DFT results

When alpha-MgH2 (+0.5% uniaxial deformation along [110]) is calculated with PBEsol (remark: doubtful), the uniaxial stress σ (positive in tension) is 0.432 GPa.

We ran PBEsol on zinc-blende ZnS (F-43m) (+2% uniaxial deformation along [110]) (remark: doubtful) and found that its uniaxial stress σ (positive in tension) is 1.681 GPa.

We ran PBEsol on GaBPSb (P3m1) (-4.5% strain along [0001], no Poisson relaxation) (remark: doubtful) and found that its uniaxial stress σ (positive in tension) is -12.20 GPa.